Calculated properties

In6AsN5 [P31m] was studied in SevenNet-l3i5 (machine-learned potential), where its bulk modulus B equals 102 GPa.

Within GGA-PBEsol, AgPd₂Zn [Fm3̄m] (relaxed from I4/mmm) (remark: doubtful: differences from other cells or methods may come from unequal k-meshes, smearings or other settings) is found to have a bulk modulus B of 161 GPa.

Within MACE-MPA-0 (machine-learned potential), PtCo₂Ge₄ [R3̄m] is found to have a bulk modulus B of 148 GPa.

Within GGA-PBEsol, Pb₃Sn₂HgS₆ [C2/m] is found to have a bulk modulus B of 52 GPa.

ordered Fe₃Ga₀.₅In₀.₅ [P4/mmm] was studied in GGA-PBEsol, where its bulk modulus B equals 182 GPa.

Within PET-OMat-S (machine-learned potential), Nb₄Ru₂Mo₃ [P3̄m1] is found to have a bulk modulus B of 225 GPa.

Within MACE-MPA-0 (machine-learned potential), AuIn₄ [I4₁/a] is found to have a bulk modulus B of 40 GPa.

Within HSE, ordered LaPd₂Sn₁.₅Si₀.₅ [P4̄m2] is found to have a bulk modulus B of 104 GPa.

Within PET-OMat-S (machine-learned potential), CsKZn2P2 [P-3m1] (on the lattice of CsKZn2As2) is found to have a bulk modulus B of 20 GPa.

SrIrPd [Imma] (on the lattice of SrIrNi) was studied in SevenNet-0 (machine-learned potential), where its bulk modulus B equals 178 GPa.

Within PET-OMat-S (machine-learned potential), Ni₆Al₅Ge [Cmmm] is found to have a bulk modulus B of 157 GPa.

Within SevenNet-0 (machine-learned potential), Cr₄AuGeC₂ [P6̄m2] is found to have a bulk modulus B of 209 GPa.

Within EAM (force field), CoCu₃ [Pm3̄m] is found to have a bulk modulus B of 129 GPa.

Within SevenNet-0 (machine-learned potential), CrZrNbN₃ [I4mm] is found to have a bulk modulus B of 271 GPa.

Ti₃MoCu₂ [P3̄m1] was studied in PET-OMat-S (machine-learned potential), where its bulk modulus B equals 138 GPa.

Within BEEF-vdW, MnGaAl [P4₂/mmc] is found to have a bulk modulus B of 98 GPa.

CaCo₃SiGe₃O₁₂ [R3̄] was studied in GGA-PBEsol, where its bulk modulus B equals 224 GPa.

PtPd [Pmmn] was studied in GGA-PBEsol, where its bulk modulus B equals 248 GPa.

Within GGA-PBEsol, TiPt₃Cu₂ [Cmmm] is found to have a bulk modulus B of 230 GPa.

Sn3Te2Se [R32] was studied in GGA-PBEsol, where its bulk modulus B equals 44 GPa.

CsK₂F₃ [P3̄m1] was studied in HSE, where its bulk modulus B equals 26 GPa.

Ba₂AuN [R3̄m] was studied in r²SCAN, where its bulk modulus B equals 40 GPa.

Within HSE, CuGaBr₄ [I4̄] is found to have a bulk modulus B of 5 GPa.

Within PET-OMat-S (machine-learned potential), ordered HfVSi₀.₅Ge₀.₅ [I4mm] is found to have a bulk modulus B of 158 GPa.